Q: What does ωB97M-V//r2SCAN+rVV10 give for Hf(NO3)4 adsorbed on a full inhibitor layer of acetic acid (bound by AcOH + OH* → C2H3O2* + H2O; 6.7 per nm²), less one molecule per cell, on amorphous HfO₂ with 6.7 OH per 100 Å² of surface (1.19 nm² cell) (remark: not checked against measurements; includes a rearrangement of the surface; one patch of a glass that a learned potential made)?
A: The molecular adsorption energy (negative if bound) is -1.70 eV.

Task: estimate the transition-state theory on rev-vdW-DF2//r2SCAN+rVV10 result for the reaction O-H* + Hf(MeCp)2Me(OMe) → O-Hf(MeCp)2(OMe)* + CH4 (Hf(MeCp)2Me(OMe) = methoxo(methyl)bis(methylcyclopentadienyl)hafnium) on dried non-crystalline SiO₂ featuring exposed, strained Si sites and free OH groups at an areal density of 1.4 nm⁻² (1.45 nm² cell, gas at 10 Pa) (remark: this method missed its lab check on sticking probabilities; one patch of a glass that a learned potential made; the slab has a lower form; with estimated vibrations).
Answer: log k (base 10, k in s⁻¹) for the surface reaction from the adsorbed state at 250 °C -2.3

Q: What does r2SCAN+rVV10 give for dicarbonyl(cyclopentadienyl)cobalt adsorbed on a full inhibitor layer of acetylacetone (enol) (bound by Hacac → C5H7O2* + ½ H2; 2.7 per nm²) on Cu (111), bare (1.48 nm² cell) (remark: not checked against measurements; the inhibitors move aside, over an unknown barrier)?
A: The molecular adsorption energy (negative if bound) is -0.75 eV.

Task: estimate the transition-state theory on HSE06-D3(BJ)//r2SCAN+rVV10 result for the reaction Ru(tmm)(CO)3 → Ru(tmm)(CO)2* + CO (Ru(tmm)(CO)3 = tricarbonyl(trimethylenemethane)ruthenium) at a full inhibitor layer of butanethiol (bound by BuSH + NH2* → C4H9S* + NH3; 3.4 per nm²), less one molecule per cell, on Si(100)-(2×1):NH₂,H (one pair per dimer, NH₂ confined to one side of the dimer row) (1.18 nm² cell, gas at 10 Pa) (remark: not checked against measurements; an unconfirmed saddle; with estimated vibrations).
Answer: log k (base 10, k in s⁻¹) for the surface reaction from the adsorbed state at 250 °C -4.6

Task: estimate the optB88-vdW//r2SCAN+rVV10 result for the reaction MoCl5 → MoCl4* + Cl* at a full inhibitor layer of iodoethane (bound by EtI → C2H5* + I*; 1.7 per nm²), less one molecule per cell, on bare TiN(100) (1.78 nm² cell) (remark: not checked against measurements; an unconfirmed saddle; its electronic state is in doubt; the inhibitors move aside, over an unknown barrier).
Answer: apparent barrier (transition state vs. separated reactants) -4.70 eV, activation barrier from the adsorbed state 0.96 eV and shift of the transition-state energy by the inhibitor, inhibited less uninhibited surface, each at its best site 0.36 eV

Q: What does r2SCAN+rVV10 give for HfCl4 adsorbed on a full inhibitor layer of aniline (bound by aniline → C6H6N* + ½ H2; 3.5 per nm²) on W(110)-(2×1)-O (0.5 ML, threefold hollow sites) (1.70 nm² cell)?
A: The minimum Hf(molecule)–C(inhibitor) distance is 2.91 angstrom, the height of the precursor's Hf relative to the undisturbed layer's topmost non-H atom is 2.6 angstrom and the sum of the Bader net atomic charges over the adsorbed molecule is -0.05 e.

Task: estimate the transition-state theory on optB88-vdW//r2SCAN+rVV10 result for MoF6 adsorbed on a full inhibitor layer of pyridine (bound by pyridine → C5H4N* + ½ H2; 4.6 per nm²) on Mo (110), bare (1.54 nm² cell, gas at 10 Pa) (remark: not checked against measurements; each molecule is taken to wait as the bound ion; the adsorbed precursor is ionized, so this holds only at about one per cell; with estimated vibrations).
Answer: log10 of the equilibrium fractional coverage of the molecular (non-dissociated) precursor state at 400 °C, ignoring its reactions 0.0

Q: What does rev-vdW-DF2//r2SCAN+rVV10 give for the reaction Hf(MeCp)2Me(OMe) → Hf(MeCp)2(OMe)* + Me* (Hf(MeCp)2Me(OMe) = methoxo(methyl)bis(methylcyclopentadienyl)hafnium) on Ru(0001)-(2×2)-O (0.25 ML, hcp sites) (1.01 nm² cell) (remark: not checked against measurements)?
A: The energy change from isolated reactants to adsorbed products, surface annealed is -2.31 eV.

Q: What does transition-state theory on HSE06-D3(BJ)//r2SCAN+rVV10 give for H2 adsorbed on amorphous MoO3 with 4.1 OH per nm² (a model of molybdenum's native oxide), carrying the product of Mo(cht)(CO)3 → Mo(cht)(CO)2* + CO (1.46 nm² cell) (remark: not checked against measurements; one patch of a glass that a learned potential made; the precursor's own reaction is doubtful; the reference surface relaxed to a lower form)?
A: The Arrhenius activation energy for molecular desorption (250 °C) is 0.22 eV, the log10(k_des/s⁻¹) for molecular desorption at 150 °C is 10.1, the log10(k_des/s⁻¹) for molecular desorption at 250 °C is 10.6, the log10(k_des/s⁻¹) for molecular desorption at 350 °C is 11.0 and the log10(k_des/s⁻¹) for molecular desorption at 450 °C is 11.2.